Computed values

[DFT-PBEsol] the Rh vacancy on Al/Rh-terminated CsCl-type RhAl(110), ideal cut (remark: not checked against measurements): effective formation energy (against the bulk, stoichiometric crystal at 300 °C) = 0.99 eV
[DFT-PBEsol] Al adatom on Al-terminated L10 TiAl(001), unreconstructed surface, lowest-energy termination (remark: not checked against measurements): effective formation energy (against the bulk, stoichiometric crystal at 300 °C) = 0.66 eV
[RPBE] Si1 Y1 in No. 63, Y self-interstitial (Y(i)) (remark: not checked against measurements): effective formation energy (stoichiometric crystal at 300 °C) = 6.42 eV
[DFT (r2SCAN)] vacancy left by removing one Si atom from the Rh/Si-terminated (101) surface of MnP-type RhSi, lowest-energy displacement pattern found for the top atoms in the termination's own unit cell (remark: not checked against measurements; uses lower magnetic states in which it wasn't relaxed): effective formation energy (against the bulk, stoichiometric crystal at 300 °C) = 0.88 eV
[DFT (r2SCAN)] Si2 Ti1 in No. 63, Si self-interstitial (Si(i)) (remark: not checked against measurements): effective formation energy (stoichiometric crystal at 300 °C) = 4.26 eV
[DFT (r2SCAN)] AuAl2 in Fm-3m, interstitial Au (remark: not checked against measurements): effective formation energy (stoichiometric crystal at 300 °C) = 1.48 eV
[DFT-PBEsol] Si adatom on Si-terminated A15 Mo3Si(111), unreconstructed surface, lowest-energy termination (remark: not checked against measurements; this ideal face wouldn't be stable in equilibrium): effective formation energy (against the bulk, stoichiometric crystal at 300 °C) = -0.62 eV
[DFT (r2SCAN)] Rh2Si in Pnma, interstitial Si (remark: not checked against measurements): effective formation energy (stoichiometric crystal at 300 °C) = 3.98 eV
[DFT-PBEsol] Al1 Hf1 in No. 63, aluminum-on-hafnium-site plus hafnium monovacancy pair (remark: the same calculation in r2SCAN missed its lab check on diffusion in compounds; its lowest form is Al vacancy plus 2 × Al on Hf's site): effective formation energy (stoichiometric crystal at 300 °C) = 3.75 eV
[RPBE] Al3 Lu1 in No. 221, Lu self-interstitial (Lu(i)) (remark: not checked against measurements; its lowest form is Lu on Al's site plus Al interstitial): effective formation energy (stoichiometric crystal at 300 °C) = 3.06 eV, binding energy (positive if they attract) (Lu on Al's site and Al interstitial) = 0.45 eV
[RPBE] Si adatom on the Zr-terminated (110) surface of CuAl2-type Zr2Si, unreconstructed surface, lowest-energy termination (remark: not checked against measurements; this ideal face wouldn't be stable in equilibrium): effective formation energy (against the bulk, stoichiometric crystal at 300 °C) = 0.14 eV
[DFT-PBEsol] Pd2 Si1 in No. 189, Pd self-interstitial (Pd(i)) (remark: not checked against measurements; the crystal distorts easily, so it may depend on the cell): effective formation energy (stoichiometric crystal at 300 °C) = 0.88 eV
[DFT-PBEsol] silicon monovacancy on the mixed silicon–titanium termination of Mn5Si3-type Ti5Si3(10-11), unreconstructed surface, lowest-energy termination (remark: not checked against measurements; uses lower magnetic states in which it wasn't relaxed): effective formation energy (against the bulk, stoichiometric crystal at 300 °C) = 0.30 eV
[RPBE] Al adatom on Al/Pt-terminated fluorite PtAl2(110), ideal, unreconstructed surface (remark: not checked against measurements; this ideal face wouldn't be stable in equilibrium): effective formation energy (against the bulk, stoichiometric crystal at 300 °C) = -0.37 eV
[DFT-PBEsol] Si adatom on ZrSi(010) (CrB prototype, Si-terminated), unreconstructed surface, lowest-energy termination (remark: not checked against measurements): effective formation energy (against the bulk, stoichiometric crystal at 300 °C) = 0.60 eV
[DFT-PBEsol] the Ni adatom on Ni/Si-terminated L12 Ni3Si(100), top atoms shifted to the lowest form found in the cut's own cell (remark: not checked against measurements; uses lower magnetic states in which it wasn't relaxed): effective formation energy (against the bulk, stoichiometric crystal at 300 °C) = 0.80 eV
[RPBE] single Al adatom on the mixed Al–Cu-terminated C2/m CuAl(20-1) surface, ideal cut, cell with β = 125° (remark: not checked against measurements; another, rearranged cut of this plane is lower; this ideal face wouldn't be stable in equilibrium): effective formation energy (against the bulk, stoichiometric crystal at 300 °C) = -0.18 eV
[DFT (r2SCAN)] Hf2Si in I4/mcm, Hf on Si's site paired with one Si vacancy (remark: this method missed its lab check on diffusion in compounds): effective formation energy (stoichiometric crystal at 300 °C) = 5.74 eV
[RPBE] Au vacancy on Al-terminated P21/m AuAl(001), ideal truncation of the bulk, most favorable termination, lattice angle β = 92° (remark: not checked against measurements; its lowest form is Au vacancy plus Al on Au's site plus Au on Al's site; may depend on the cell's size; this ideal face wouldn't be stable in equilibrium): effective formation energy (against the bulk, stoichiometric crystal at 300 °C) = -0.43 eV
[RPBE] single Al adatom on the Al-terminated (110) surface of D0_22-Al3Nb, unreconstructed surface, lowest-energy termination (remark: not checked against measurements): effective formation energy (against the bulk, stoichiometric crystal at 300 °C) = 0.57 eV
[DFT (r2SCAN)] vacancy left by removing one Si atom from the Ca/Si-terminated (001) surface of CrB-type CaSi, ideal, unreconstructed surface (remark: not checked against measurements; uses lower magnetic states in which it wasn't relaxed; this ideal face wouldn't be stable in equilibrium): effective formation energy (against the bulk, stoichiometric crystal at 300 °C) = -0.02 eV
[RPBE] the Ni vacancy on Al/Ni-terminated D513 Ni2Al3(01-11), ideal cut, lowest-energy termination (remark: not checked against measurements; this ideal face wouldn't be stable in equilibrium): effective formation energy (against the bulk, stoichiometric crystal at 300 °C) = 0.17 eV
[RPBE] scandium vacancy on the aluminum/scandium-terminated (100) face of L1_2-ordered Al3Sc, unreconstructed surface, lowest-energy termination (remark: not checked against measurements): effective formation energy (against the bulk, stoichiometric crystal at 300 °C) = 0.48 eV
[DFT (r2SCAN)] Si2 V1 in No. 180, Si vacancy (Vac(Si)) (remark: this method missed its lab check on diffusion in compounds): effective formation energy (stoichiometric crystal at 300 °C) = 2.16 eV